{"formula": "reaction Ru(hfac)2(CO)* → Ru(hfac)2* + CO* on Ru(0001)", "case": "hfac: hexafluoroacetylacetonate", "xc": "r²SCAN+rVV10//rev-vdW-DF2", "remark": "the same calculation in rev-vdW-DF2 missed its lab check; a much lower path may exist", "activation energy (Ea) relative to the adsorbed reactant state [eV]": 1.98}